First-principles data

Sn at the coincidence interface of Ru(0001) with bcc Ta(110) (one solute atom per 0.76 nm², matched at 6:5 surface cells, rotated by 19.5°, Ta strained by 0.2% and -1.8%) was studied in r2SCAN meta-GGA (remark: not checked against measurements; an idealized interface, with no sites tried inside the Ta; the conductor would break within itself first), where its fracture-surface segregation energy of a solute in Ru, from a bulk substitutional site to the Ru fracture surface, negative if bound equals -2.49 eV. Within r2SCAN meta-GGA, Mn at the symmetric [1-210] tilt grain boundary with (20-21) boundary plane in hcp Ru (one solute atom per 0.72 nm²) (remark: not checked against measurements; the host has moments that may be an artifact) is found to have a solute energy at the most stable free-surface site on either side of the fracture, relative to substitutional solution in bulk Ru (negative = segregates) of -0.90 eV.